Computed values

| Compound | Symmetry | System | Theory | Result |
|---|---|---|---|---|
| TiZn₂Si | P4/mmm, No. 123 | -2% biaxial strain in the (001) plane | r²SCAN | a 3.683 Å; lattice constant c 4.020 Å; mass density 6.296 g/cm³; average nearest-neighbor distance ⟨dNN⟩ 2.604 Å; shortest bond length from Si to its first coordination sphere 2.604 Å; maximum first-shell Si–neighbour separation r_max 2.726 Å |
| Eu₂FeH₆ | Fm3̄m, No. 225 | - | GGA-PBEsol | a 7.122 Å; mass density 6.726 g/cm³; average nearest-neighbor distance ⟨dNN⟩ 1.817 Å; shortest bond length from Fe to its first coordination sphere 1.615 Å; maximum first-shell Fe–neighbour separation r_max 1.615 Å |
| Ti4HfC4 | I4/m | - | r²SCAN | a 7.026 Å; lattice constant c 4.303 Å; mass density 6.535 g/cm³; average nearest-neighbor distance ⟨dNN⟩ 2.101 Å |
| K₂CaH₃F | Immm, No. 71 | +1% biaxial strain in the (001) plane | HSE | a 4.451 Å; lattice parameter b 4.469 Å; lattice constant c 14.00 Å; mass density 1.673 g/cm³; average nearest-neighbor distance ⟨dNN⟩ 2.367 Å; shortest bond length from H to its first coordination sphere 2.226 Å |
| RuAgBi₂O₆ | R3, No. 146 | - | GGA-PBEsol | a 5.765 Å; lattice constant c 14.39 Å; mass density 8.697 g/cm³; average nearest-neighbor distance ⟨dNN⟩ 2.062 Å |
| Ag₃Al₅ | P6̄m2, No. 187 | - | r²SCAN | a 2.880 Å; lattice constant c 18.25 Å; mass density 5.810 g/cm³; average nearest-neighbor distance ⟨dNN⟩ 2.813 Å |
| zinc silicon nitride | P3m1, No. 156 | at 6 GPa | r²SCAN | a 3.013 Å; lattice constant c 5.175 Å; mass density 4.959 g/cm³; average nearest-neighbor distance ⟨dNN⟩ 1.764 Å; shortest bond length from Zn to its first coordination sphere 1.928 Å; maximum first-shell Zn–neighbour separation r_max 2.063 Å |
| Ga₃AlPAs₃ | Pmm2, No. 25 | - | r²SCAN | a 3.972 Å; lattice parameter b 7.944 Å; lattice constant c 5.615 Å; mass density 4.610 g/cm³; average nearest-neighbor distance ⟨dNN⟩ 2.412 Å; average nearest-neighbor distance around As (CN = 4) 2.448 Å |